Computed values

r2SCAN ΔSCF on r2SCAN+rVV10 geometries run on uncovered (111) face of iridium, surface Ir atom (bonded to H and 9 Ir, and to C of the adsorbate; level with the adsorbate-free surface's top heavy atom) beside intact adsorbed CoCp2, θ = 0.98 nm⁻² (remark: its lab check passed, but had no case like this; partly dissociated, with a bond stretched by over 18%) finished: Ir 4f7/2 core-electron binding energy (CEBE) from EF on a scale anchored to one measured line = 60.61 eV, EB(Ir 4f7/2) − EB(substrate Ir 4f7/2) = -0.20 eV, Ir 4f7/2 initial-state shift vs. the substrate line = -0.28 eV, Ir 4f7/2 core-level shift from the substrate line (final-state part only) = 0.08 eV